Calculated properties

Crystal; Symmetry; System; Theory; Calculated bandgap energy [eV]
TlCNS; Pbcm, no. 57; (010)-oriented surface, film thickness 10.0 Å; HSE06; 3.00